Calculated properties

reaction Ir(EtCp)(cod)* → Ir(cyclo[CCH2CH2CHCHCH2CH2CH])(EtCp)* + H* on Ir(111) precovered with 5.6 CO per nm², 1.61 nm² cell, cod: 1,5-cyclooctadiene / rev-vdW-DF2 (remark: the barrier may be too high, as the path starts above the reactants' lowest state) / carbon-hydrogen distance in the activated complex (bond being broken) 1.72 Å / magnitude of the TS imaginary frequency with the slab atoms held fixed 825 cm-1 / Bader charge on the adsorbate in the transition state (net) 0.35 e / zero-point energy contribution to the forward activation barrier -0.23 eV